second transition state of Si-Si bond rupture in SiH(SiH3)2-SiH3, modelling silicon, by F⁻(aq), 2 further explicit waters, etchant at 1 mol/L, associative path; at this point: Si-Si breaks | B3LYP-D4/C-PCM | length of the Si–Si bond to the leaving group 4.124 Å | abs(ν_imag) 60 cm-1
Gd-doped m-Hf0.25Zr0.75O2 (P21/c), 6.25 cat% Gd, with 1.56% compensating O vacancies, zero pressure, one Zr23Hf7Gd2O63 SQS | HSE06 on r2SCAN+rVV10 geometries (remark: not checked against measurements) | ΔE relative to the polar Pca2_1 phase -56.4 meV per formula unit
reaction WOF4* → WF4* + O* on Si-terminated tetragonal WSi2(112) precovered with 3.2 N(CH3)2 per nm², slab area 1.24 × 10⁻¹⁴ cm² per cell | harmonic transition-state theory on rev-vdW-DF2 (remark: this method missed its lab check on clean surfaces' barriers; the barrier may be too high, as the path starts above the reactants' lowest state; the surface itself rearranges; a lower path, on which other bonds change too, may exist; only an estimate, as no saddle converged; may be too fast, as any rise to the separated fragments isn't counted; further bonds break past the saddle) | decadic logarithm of the forward rate coefficient in s⁻¹ at 200 °C 1.8 | decadic logarithm of the forward rate coefficient in s⁻¹ at 300 °C 3.3 | decadic logarithm of the forward rate coefficient in s⁻¹ at 400 °C 4.5
ordered Hf0.5Zr0.5O2 in Pc, aluminum–tungsten defect pair (Al(Zr)–W(Hf)), polar orthorhombic phase, Hf and Zr in alternate (001) planes, charge -3, spin 1, about C1 symmetry, nucleus: Zr with 7 O at 2.06 to 2.45 Å and 1 W at 2.77 Å, 2.77 Å from the atom with the most spin | r2SCAN on HSE06 geometries (remark: hardly checked against measurements for such a metal; the isotropic part lacks core polarization; in a test radical the isotropic part was over 25% off the all-electron value) | ⁹¹Zr anisotropic hyperfine coupling constant b (A∥ = a + 2b) 1.27 MHz
amorphous hydrogenated silicon carbide (a-SiC:H) containing 42 at.% hydrogen (Si40C44H60 model), reaction Si-Si + CH3OH → Si-OCH3 + H-Si of one molecule with one Si-Si bond, selected Si–Si bond, r = 2.39 Å, low TS energy, attacked Si bound to 2 C and 2 Si, leaving Si bound to 1 H, 2 C and 1 Si at 98°, 116° and 116° to the bond | rev-vdW-DF2 on r2SCAN+rVV10 geometries (remark: the same calculation in r2SCAN+rVV10 missed its lab check on reaction energies; the glass is a bond-switching model) | ΔrE relative to the infinitely separated molecule and glass, negative if exoergic -0.21 eV
polar orthorhombic (Pca21) ZrO2, clamped to the polar phase's (101) plane at 0% biaxial strain, in its own lowest orientation | r2SCAN+rVV10 | average Bader charge per Zr atom 2.69 e | average Bader charge per O atom -1.35 e
RhCl2 on the (211) surface of rhodium precovered with 3.7 phosphorus atoms per nm², slab area 1.07 × 10⁻¹⁴ cm² per cell | rev-vdW-DF2 (remark: this method missed its lab check on clean surfaces) | formation energy (reference species: Rh(s), HCl(g), H2(g)) -1.69 eV | adsorption energy relative to that on the clean surface (positive = destabilized) 0.72 eV
ordered Mg0.5Zn0.5O in Pmc21, gadolinium atom occupying a magnesium lattice site (Gd(Mg)), ordered alloy, chemical potentials referenced to the elemental phases | r2SCAN with HSE06 band edges (remark: the guest's 4f shell is frozen; not checked against measurements) | formation energy for EF in the middle of the band gap -2.01 eV | stable charge state q at midgap EF 1 e
a shorted capacitor of tetragonal (P4mm) BaTiO3 (001) on SrO-ended SrRuO3(001) and under Ag(001), 17 cation planes thick, ending in TiO2, cubic perovskite SrRuO3 and fcc Ag strained to fit the film, abrupt single-domain model, polarized away from the top interface, planes counted from the interface that the polarization points away from | r2SCAN+rVV10 (remark: not checked against measurements) | DOS at the Fermi level in cation layer 13 0.0012 per eV per cation | DOS at the Fermi level in cation layer 14 4e-05 per eV per cation | DOS at the Fermi level in cation layer 15 0.0055 per eV per cation | DOS at the Fermi level in cation layer 16 0.0013 per eV per cation | DOS at the Fermi level in cation layer 17 0.079 per eV per cation
aqueous oxidation of a corner SiF-Si linkage in an H-terminated 10-atom Si cluster that represents the (111) surface, by the ClO⁻ ion, extra explicit H2O: 3, etchant: 1 mol/L, reaction type: multistep oxidation | r2SCAN-D4/SMD//B3LYP-D4 (remark: this method missed its lab check; the vibrations don't confirm a saddle; only the oxidant's O transfer was searched, and its Cl transfer may be much faster) | Gibbs free energy of activation ΔG‡ at 25 °C for the greatest climb from the reactants or any previously reached minimum 42.7 kJ/mol | log10 k (Eyring, per bond, k in s⁻¹, 25 °C, 1 M etchant) 5.3
c-indium oxide, gallium–oxygen defect pair (Ga(In)–O(i)), charge +1, spin 1/2, on the In site with 6 O at a mean 2.19 Å, about C1 symmetry, nucleus: O with 1 O at 1.32 Å and 2 In at 2.23 Å, 1.32 Å from the atom with the most spin | r2SCAN on HSE06 geometries (remark: in a test radical the isotropic part was over 25% off the all-electron value) | isotropic ¹⁷O HFCC -47.9 MHz | uniaxial hyperfine constant b of the oxygen-17 nucleus (A∥ = a + 2b) -61.8 MHz
bromellite (beryllia), Ag-for-Be substitution | HSE06 (remark: a charge may not be stable; the carriers may be the host's own) | highest thermodynamically stable charge state 2 e
bcc iron in Im-3m, palladium on a lattice site (Pd(Fe)) | RPBE (remark: this method missed its lab check) | one third of the trace of the isotropic elastic dipole tensor, Tr(P)/3 (positive if the defect expands the lattice) 10.1 eV
wurtzite aluminum nitride in P63mc, gallium–vacancy defect pair (Ga(Al)–V(Al)), charge 0, spin 3/2, about Cs symmetry, nucleus: Al with 4 N at 1.86 to 1.89 Å, 3.76 Å from the atom with the most spin, mean of 2 alike | HSE06 (remark: the isotropic part lacks core polarization) | ²⁷Al Fermi contact coupling A_iso -8.28 MHz | ²⁷Al anisotropic hyperfine constant b (A∥ = a + 2b) 0.44 MHz
I adatom on CsCl-type RuSi(110) with a mixed Ru/Si termination and a preadsorbed O coverage of 12.3 nm⁻², slab area 0.97 × 10⁻¹⁴ cm² per cell | RPBE//rev-vdW-DF2 (remark: the same calculation in rev-vdW-DF2 missed its lab check on clean surfaces; the surface itself rearranges; the layer rearranges into a lower form than its reference; the layer has a lower arrangement that the search missed; the search may have missed a lower arrangement of the layer; may include a further rebuilding of the surface) | energy of adsorption (negative = exothermic) -1.48 eV | adsorption energy relative to that on the clean surface (positive = destabilized) 0.63 eV
hydroxylated monoclinic HfO2(001) surface (7.6 bridging OH/nm²), surface Hf atom (bonded to 6 O, and to C of the adsorbate; 1.1 Å below the adsorbate-free surface's top heavy atom) beside intact adsorbed CO, at a coverage of 0.95/nm² | r2SCAN on r2SCAN+rVV10 geometries | ground-state partial charge on Hf from Bader analysis 2.62 e | Bader charge on Hf in the core-hole state, including the charge of the hole 2.76 e
amorphous InGaZnO4 with 6.9 OH per nm², band of the symmetric C-H stretch of CH3 bonded to Si (2 modes per cell) at the reacting site before the step O-H* + O-SiMe2(NMe2)* → (O)2SiMe2* + HNMe2 (earlier: SiMe2(NMe2)2 binds at O-H and loses NMe2 as HNMe2), 1.2 nm² cell | r2SCAN+rVV10 (remark: such values missed their lab check in r2SCAN+rVV10; one small patch, and a learned potential made the glass) | intensity-weighted mean harmonic frequency 3001 cm-1 | anharmonic wavenumber estimated from a Morse potential 2874 cm-1 | ω_harm (D in place of H) 2157 cm-1
defect complex of C_O and H near the interface of amorphous Al2O3 on amorphous InGa3Zn2O8, a-InGa3Zn2O8 side of interface 1, d = 1.0 Å | r2SCAN (remark: one site in one model; includes a wider rearrangement of the stack; an unsure charge correction; the passivant doesn't stay bonded at the defect; its depth differs with its charge; not checked against measurements) | binding energy of H relative to a free H atom (positive if bound), charge state +6 before and after binding 1.11 eV | binding energy Eb referenced to an isolated H atom, positive for a bound state, for the Fermi level at the valence band maximum of amorphous InGa3Zn2O8 4.74 eV | E_bind of H (isolated-atom reference, positive = stable against loss of the atom), EF at mid-gap of amorphous InGa3Zn2O8 3.89 eV | energy required to remove the H atom to a free atom, with the Fermi level at the CBM of amorphous InGa3Zn2O8 3.03 eV
CH3CH2OH(ads) on Ru(0001) at a preadsorbed TMM coverage of 2.9 nm⁻², 1.02 nm² cell, tmm: trimethylenemethane | r2SCAN+rVV10//rev-vdW-DF2 (remark: the same calculation in rev-vdW-DF2 missed its lab check on clean surfaces) | energy of adsorption (negative = exothermic) -0.37 eV
monoclinic gallium oxide, beryllium–calcium defect pair (Be(Ga)–Ca(Ga)), minimum-energy configuration at every charge state | HSE06 (remark: the pair may not be bound; not checked against measurements) | ΔE^f (q = -2, EF = Ev, hydrostatic, ΔV/V0 = -1.5%) 98 meV | ΔE^f (q = -2, EF = Ev, hydrostatic, ΔV/V0 = +1.5%) -105 meV | formation enthalpy change of the defect in charge state -2 with -2% equibiaxial strain in the (001) plane, Fermi energy at the valence-band edge 220 meV | formation enthalpy change of the defect in charge state -2 with +2% equibiaxial strain in the (001) plane, Fermi energy at the valence-band edge -466 meV | formation energy change ΔE_form at the VBM for defect charge -2 (uniaxial stress ∥ [100], -1% strain) 39 meV | formation energy change ΔE_form at the VBM for defect charge -2 (uniaxial stress ∥ [100], +1% strain) -45 meV
cyclo[C(CHCH3)CHCHCHCH](a) → cyclo[C(CHCH2)CHCHCHCH](a) + H(a) step on a NiAl(100) slab with Al termination | rev-vdW-DF2 (remark: not checked against measurements) | ΔrE for separately adsorbed species -0.37 eV
zinc-blende-type ZnO alloyed with Li and Ga at cation fractions of 25% and 25%, respectively, zero pressure, one Zn24Li12Ga12O48 SQS | r2SCAN (remark: not checked against measurements) | energy relative to the wurtzite-type (B4) structure 15.5 meV per formula unit
BN in F-43m, Mg on B's site next to Mg on B's site, charge -1, spin 1/2, about C2v symmetry, nucleus: N with 3 B at 1.51 to 1.53 Å and 1 Mg at 1.84 Å, 2.75 Å from the atom with the most spin, mean of 2 alike | PBEsol on HSE06 geometries | ¹⁴N isotropic hyperfine coupling constant 3.64 MHz | axial part b of the ¹⁴N hyperfine interaction (A∥ = a_iso + 2b) 6.69 MHz | CQ(¹⁴N) -2.24 MHz | Voronoi spin population of the atom 0.115 electrons
thermal ALD of Ni on Ni(111) from Ni(tmeda)Cl2, then O2, then H2, doses: 10 Pa for 2 s then 100 Pa for 10 s then 100 Pa for 10 s, with 5 s purges, tmeda: tetramethylethylenediamine | a mean-field microkinetic model on rev-vdW-DF2 (worse than guessing on published processes) (remark: this model missed its lab check; may miss an oxide, with no Hubbard U; the model has no sink for the precursor's carbon, so any that stays limits growth; by-products leave only because the model's crowding weakens their binding; self-limited growth) | net Ni gain per ALD cycle at a substrate temperature of 200 °C 3.6 atoms/nm² | net Ni gain per ALD cycle at a substrate temperature of 300 °C 3.6 atoms/nm² | net Ni gain per ALD cycle at a substrate temperature of 400 °C 3.5 atoms/nm²
4H-silicon carbide in P63mc, niobium atom occupying a silicon lattice site (Nb(Si)), polytype 4H, cubic (k) Si lattice site, charge state q = +1 | HSE06 (partly with r2SCAN force constants) + T-matrix (remark: not checked against measurements; the defect's scattering is probably a little low; a charged defect's resonance can depend on the cell's size; from a small supercell, whose images affect the defect strongly) | lowest resonant phonon-scattering frequency, sharp or broad, from the scattering phase shifts 4.6 THz
reaction Ti(CH3)Cp2* → Ti(CH3)(Cp)* + (Cp)* on Si/Ti-terminated Ti5Si3(0001) | harmonic transition-state theory on optB88-vdW//rev-vdW-DF2 (remark: the same calculation in rev-vdW-DF2 missed its lab check on barriers; the program warned about an electronic state; an earlier saddle may be higher) | log₁₀(k_−1/s⁻¹), reverse step, per site with θ = 1 for each reacting adsorbate, T = 300 °C 4.5
(001) SnF4, ligand transfer F* + AlCl(CH3)2 → CH3* + AlFCl(CH3), which hands CH3 to a top Sn atom (originally bonded to 6 F), periodic surface cell, 1.65 nm² in area | r2SCAN+rVV10 | zero-point vibrational energy correction to the barrier from the adsorbed state 0.02 eV | ΔZPE of the transition state relative to the separated reactants 0.06 eV | ZPE correction to the adsorption energy before reaction 0.04 eV | zero-point energy correction to the reaction energy, from separated reactants to separated products 0.04 eV
alpha-quartz silica, germanium–sulfur defect pair (Ge(Si)–S(O)), charge +1, spin 1/2, about C1 symmetry, nucleus: Ge with 3 O at 1.70 to 1.72 Å and 1 S at 2.25 Å, part of the defect, 2.25 Å from the atom with the most spin | r2SCAN on HSE06 geometries (remark: the isotropic part lacks core polarization) | isotropic component of the germanium-73 hyperfine tensor 9.93 MHz | b(⁷³Ge) (hyperfine tensor with A∥ = a + 2b) 0.56 MHz
rutile germanium dioxide in P42/mnm, oxygen divacancy (V(O)–V(O)), charge +1, spin 1/2, about C2h symmetry, nucleus: O with 3 Ge at 1.86 to 1.87 Å, 1.86 Å from the atom with the most spin, mean of 2 alike | PBEsol on HSE06 geometries | isotropic ¹⁷O HFCC -40.6 MHz | uniaxial hyperfine constant b of the oxygen-17 nucleus (A∥ = a + 2b) -6.23 MHz | oxygen-17 quadrupole coupling constant (QCC) 7.61 MHz | Voronoi spin population of the atom 0.041 electrons
gaseous VCl3(NiPr2), name: trichloro(diisopropylamido)vanadium | ωB97M-V without VV10//ωB97X-D3(BJ) (remark: not checked against measurements) | isotropic static electronic polarizability 24.5 Å³
alpha-alumina in R-3c, gallium–gallium defect pair (Ga(Al)–Ga(Al)), charge -1, spin 1/2, about C1 symmetry, nucleus: Ga with 6 O at 1.86 to 2.12 Å, part of the defect, 2.85 Å from the atom with the most spin | PBEsol on HSE06 geometries (remark: this charge is never the stable one) | CQ(⁶⁹Ga) 9.44 MHz | Voronoi spin population of the atom 0.005 electrons
ordered In0.25Al0.75As in P-43m, potassium atom occupying an aluminum lattice site (K(Al)), chemically ordered alloy | r2SCAN | unpaired electron number in the q = -1 state 1 | unpaired electron number in the q = -2 state 0.0